Simulation summary

At the DFT (r2SCAN) level, the (101̄0) facet of magnesium iridium antimonide Mg₂Ir₃Sb (P3̄m1) (11.5 Å thick layer) shows an average nearest-neighbor distance of 2.603 Å, a slab thickness between the outermost nuclei of 10.40 Å and a closest atom–atom distance of 2.482 Å. At the hybrid DFT (HSE06) level, the (010) facet of rubidium copper tantalum selenide Rb₂CuTaSe₄ (Fddd) (17.3 Å thick layer) shows an average nearest-neighbor distance of 2.679 Å, a slab thickness between the outermost nuclei of 16.64 Å and a closest atom–atom distance of 2.388 Å. According to DFT (r2SCAN), the (110) facet of MgY₂Sc intermetallic (P4/mmm) (12.4 Å thick layer) has an average nearest-neighbor distance of 3.236 Å, a slab thickness between the outermost nuclei of 10.19 Å and a closest atom–atom distance of 3.171 Å. At the DFT (PBEsol) level, the (110) facet of uranium platinum carbide U₂PtC₂ (I4/mmm) (9.8 Å thick layer) shows an average nearest-neighbor distance of 2.155 Å, a slab thickness between the outermost nuclei of 7.392 Å and a closest atom–atom distance of 2.079 Å.